Simulation summary

LiCdAuSn [F-43m] (on the lattice of LiInAuSn) was studied in GGA-PBEsol, where its density of states within about 0.2 eV of the Fermi energy equals 0.282 states/eV per atom. ordered Mg0.25Zn0.75S [Amm2] was studied in GGA-PBE, where its ρ equals 3.457 g/cc, its mean distance to the closest neighbouring atom equals 2.371 angstrom, its a-axis lattice constant equals 3.896 angstrom, its unit-cell edge length b equals 7.795 angstrom, its lattice constant c equals 11.03 angstrom and its ⟨d_NN⟩ (Zn site, 4-fold coordination) equals 2.372 angstrom.